We ran HSE06 on r2SCAN+rVV10 geometries on Pca21 Hf<sub>0.5</sub>Zr<sub>0.5</sub>O<sub>2</sub> with Se replacing 1.56% of the anions (fully relaxed, one Hf<sub>16</sub>Zr<sub>16</sub>O<sub>63</sub>Se SQS, lowest unconstrained polarization switching pathway found for 32 f.u.) and found that its theoretical bandgap energy (at the transition state) is 4.31 eV.
When rock salt GaN with P on 4.17% of the anion sites (σ = 0, Ga<sub>48</sub>P<sub>2</sub>N<sub>46</sub> supercell) is calculated with HSE06 on r2SCAN+rVV10 geometries (remark: not checked against measurements), the E<sub>VBM</sub> − E<sub>VBM</sub>(wurtzite), aligned at the anions is 0.08 eV and the lowest unoccupied level relative to that of the wurtzite phase, aligned at the anions is -0.34 eV.
We ran DFT-HSE06 on B incorporated on the Ge sublattice (B<sub>Ge</sub>) in hexagonal germanium oxide (N↑ − N↓ equivalent to 1 μB at q = 0 and 0 μB at q = -1) (remark: such values missed their lab check) and found that its energy released on relaxing charge state 0 from the equilibrium geometry of charge state -1 to its own is 1.04 eV and its energy released on relaxing charge state -1 from the equilibrium geometry of charge state 0 to its own is 2.29 eV.
We ran DFT-r2SCAN on a Ga atom (bonded to 4 O; 3.14 Å from the defect) at an O vacancy holding one H (charge +1; as H on metal; the missing O was bonded to 2 In and 1 Ga; nearest metals Ga at 1.9 Å, In at 2.7 Å, Ga at 3.0 Å, Ga at 3.2 Å and In at 3.2 Å) in amorphous In-Ga oxide (In:Ga = 1:2) (remark: such values missed their lab check; a learned potential made the glass; the sign means little, as η is near 1) and found that its ⁷¹Ga quadrupole coupling C_Q (eQV_zz/h) is -13.3 MHz and its quadrupolar asymmetry is 0.94.
When an O atom (bonded to 1 In and 3 Zn; 2.99 Å from the defect) at interstitial H (charge -1; as a hydroxyl; nearest metals Zn at 2.6 Å, Zn at 2.6 Å, In at 2.7 Å, In at 2.7 Å and Zn at 3.0 Å) in amorphous In-Zn oxide (In:Zn = 1:1) is calculated with LAK on r2SCAN geometries (remark: such values missed their lab check; a learned potential made the glass; it may ionize in a larger cell; metals trap two of the electrons, and in HSE06 such forms are almost never as stable as charge +1; includes a lasting rearrangement of the glass), the ¹⁷O quadrupolar coupling constant C_Q is 2.34 MHz.
We ran DFT-r2SCAN on an O atom (bonded to 1 In and 2 Ga; 3.20 Å from the defect) at an O vacancy (charge 0; the missing O was bonded to 2 In and 2 Zn; nearest metals Zn at 1.4 Å, In at 1.8 Å, Zn at 2.3 Å, In at 3.1 Å and Zn at 3.2 Å) in amorphous oxide with a metal composition of In:Ga:Zn = 1:3:2 (remark: such values missed their lab check; a learned potential made the glass) and found that its ¹⁷O quadrupolar coupling constant C_Q is 4.49 MHz and its quadrupolar asymmetry is 0.46.
When oxygen interstitial close to the amorphous Al<sub>2</sub>O<sub>3</sub>/amorphous In<sub>3</sub>GaZn<sub>2</sub>O<sub>8</sub> interface (2.7 Å into the amorphous In3GaZn2O8 from interface 1, bonded to 1 In + 1 O + 1 Zn at charge +1, bonded to 2 Ga + 1 In at charge -2, Fermi level at the VBM of amorphous In3GaZn2O8, against O2 molecules) is calculated with DFT-HSE06 (remark: one site in one model; not checked against measurements), the formation energy for a defect charge of -1 is 3.29 eV.
We ran ωB97M-V//ωB97X-D3(BJ) on the abstraction SiBr<sub>4</sub>(g) + GeH<sub>3</sub>(g) → SiBr<sub>3</sub>(g) + GeH<sub>3</sub>Br(g) and found that its Eckart transmission coefficient for the highest-energy transition state at 100 °C is 1, its Eckart transmission coefficient for the highest-energy transition state at 200 °C is 1, its Eckart transmission coefficient for the highest-energy transition state at 300 °C is 1 and its Eckart transmission coefficient for the highest-energy transition state at 400 °C is 1.